Computed values

Within PBEsol, trigonal AgF<sub>6</sub>Ru (space group P-31c) (under 20 GPa) is found to have a net spin moment of 0.38 μB per atom. Within HLE17, tetragonal CSe<sub>2</sub> (space group P4<sub>2</sub>/mnm) (under 4 GPa) (remark: doubtful) is found to have a m<sub>h</sub>* (harmonic average over directions) of 0.658 m_0. ScTaBi (space group I4/mmm) was studied in LDA, where its near-Fermi-level density of states (DOS, window half-width ≈ 0.2 eV) equals 0.693 states/eV per atom. Within rev-vdW-DF2, orthorhombic BiH<sub>3</sub> (space group Ama2) (remark: doubtful) is found to have an a of 7.415 angstrom and a unit cell dimension b of 7.602 angstrom. rhombohedral F<sub>3</sub>NO<sub>4</sub>Sn<sub>3</sub> (space group R3) was studied in PBEsol, where its average volume per atom equals 16.7 Å3/atom. orthorhombic BaO<sub>6</sub>PbSn<sub>2</sub> (space group Amm2) was studied in PBEsol+U (remark: doubtful), where its m<sub>h</sub>* (harmonic average over directions) equals 1.237 m_0. Within PBEsol+SOC, tetragonal Au<sub>2</sub>NpSn<sub>2</sub> (space group I4/mmm) (remark: not the ground state) is found to have a net spin moment of 0.77 μB per atom. Within r2SCAN, VCo2Si3 (space group R3m) (+1.5% uniaxial strain along [0001]) is found to have an a of 3.729 angstrom, a cell parameter along the c axis of 19.35 angstrom, a theoretical density of 5.411 g/cm^3, an average nearest-neighbor distance ⟨d<sub>NN</sub>⟩ of 2.308 angstrom, a min. Si–1NN distance of 2.308 angstrom and a maximum first-shell Si–neighbour separation r<sub>max</sub> of 2.758 angstrom. Cu2Sn3Pb (space group Pn-3m) was studied in PET-OMat-S (machine-learned potential), where its heat of formation equals 0.04 eV atom⁻¹. rhombohedral Co<sub>8</sub>Nb<sub>3</sub>Sc (space group R3m) was studied in r2SCAN, where its theoretical density equals 8.795 g/cm^3, its average nearest-neighbor distance ⟨d<sub>NN</sub>⟩ equals 2.486 angstrom, its a equals 4.735 angstrom, its cell parameter along the c axis equals 23.20 angstrom and its avg. NN distance at the Nb site (16 neighbors) equals 2.803 angstrom. Within B3PW91, orthorhombic CaN<sub>6</sub> (space group Fddd) (-3.6% (100) biaxial strain, out-of-plane dimension fixed) is found to have a theoretical energy band gap of 5.04 eV. Within r2SCAN+SOC, orthorhombic TlV<sub>5</sub> (space group Cmmm) is found to have a near-Fermi-level density of states (DOS, window half-width ≈ 0.2 eV) of 0.706 states/eV per atom. UAl3 (space group Pm-3m) (+2.25% uniaxial strain along [001], other dimensions held) was studied in PBEsol (remark: not the ground state), where its near-Fermi-level density of states (DOS, window half-width ≈ 0.2 eV) equals 1.458 states/eV per atom, its spin polarization around the Fermi energy equals 51.66 %, its highest spin moment of any atom equals 1.792 μB, its E(ε) − E(0) equals 5.078 meV atom⁻¹ and its applied uniaxial stress (σ > 0 for tension) equals 3.696 GPa. Within PBEsol+SOC, tetragonal AgAuY (space group I4mm) is found to have a near-Fermi-level density of states (DOS, window half-width ≈ 0.2 eV) of 0.375 states/eV per atom. Within HSEsol, cubic AlCo<sub>2</sub>Si (space group Fm-3m) (ferromagnetically ordered) is found to have a theoretical energy band gap of 0.00 eV. Within PBEsol, Ca3Cd2AsP3 (space group Cm) is found to have an average volume per atom of 22.0 Å3/atom.